Simulation summary

compound  symmetry  functional  result
Ag2CoCr2S6  C2/m, no. 12  r2SCAN  nearest neighbours (Co–S) 2.25 Å; nearest neighbours (Cr–S) 2.33 Å; nearest neighbours (Ag–S) 2.37 Å
ordered Rb0.25K0.75H  Pm-3m, no. 221  r2SCAN  nearest neighbours (K–H) 2.88 Å; nearest neighbours (Rb–H) 2.88 Å
ScZrInGa  P4mm, no. 99  r2SCAN  nearest neighbours (Sc–Ga) 2.91 Å; nearest neighbours (Zr–Ga) 2.94 Å; nearest neighbours (In–In) 3.09 Å
MgTa5Ru6  Immm, no. 71  r2SCAN  nearest neighbours (Ta–Ru) 2.70 Å; nearest neighbours (Mg–Ru) 2.73 Å
Co3ZnAl4  P4/mmm  r2SCAN  nearest neighbours (Co–Al) 2.42 Å; nearest neighbours (Zn–Al) 2.68 Å
TlZnRuF6  Imma, no. 74  r2SCAN  nearest neighbours (Zn–F) 1.96 Å; nearest neighbours (Ru–F) 1.97 Å; nearest neighbours (Tl–F) 2.82 Å
ordered Zr3In0.75Al0.25  P4/mmm, no. 123  r2SCAN  nearest neighbours (Zr–Al) 3.08 Å; nearest neighbours (Zr–Zr) 3.08 Å; nearest neighbours (Zr–In) 3.14 Å
Cs3NpF6  C2/m, no. 12  r2SCAN+U  nearest neighbours (Np–F) 2.32 Å; nearest neighbours (Cs–F) 2.91 Å
Y3CuGa3Si2  P-62m, no. 189  r2SCAN  nearest neighbours (Cu–Ga) 2.65 Å; nearest neighbours (Ga–Si) 2.69 Å; nearest neighbours (Y–Cu) 2.79 Å
HfPd6Au  P4/mmm, no. 123  r2SCAN  nearest neighbours (Pd–Pd) 2.78 Å; nearest neighbours (Hf–Pd) 2.79 Å; nearest neighbours (Pd–Au) 2.81 Å
ordered Hf0.5Zr0.5PdAgIn  P-4m2, no. 115  r2SCAN  nearest neighbours (Hf–Pd) 2.85 Å; nearest neighbours (Pd–In) 2.85 Å; nearest neighbours (Ag–In) 2.86 Å; nearest neighbours (Hf–Ag) 2.86 Å; nearest neighbours (Zr–Ag) 2.89 Å
NaY2PaS6  R3, no. 146  r2SCAN+rVV10  nearest neighbours (Pa–S) 2.65 Å; nearest neighbours (Y–S) 2.69 Å; nearest neighbours (Na–S) 2.79 Å
SrNiPtGa2  P4/nmm, no. 129  r2SCAN  nearest neighbours (Ni–Ga) 2.41 Å; nearest neighbours (Pt–Ga) 2.56 Å; nearest neighbours (Sr–Ni) 3.23 Å
YNi4Cu  P-6m2, no. 187  r2SCAN  nearest neighbours (Ni–Ni) 2.41 Å; nearest neighbours (Ni–Cu) 2.42 Å; nearest neighbours (Y–Cu) 2.81 Å
In6GaSn  P-1  r2SCAN  nearest neighbours (In–Ga) 2.92 Å; nearest neighbours (In–In) 3.01 Å; nearest neighbours (In–Sn) 3.12 Å
Mg6AuIn  P-6m2, no. 187  r2SCAN  nearest neighbours (Mg–Au) 2.98 Å; nearest neighbours (Mg–Mg) 2.98 Å; nearest neighbours (Mg–In) 3.03 Å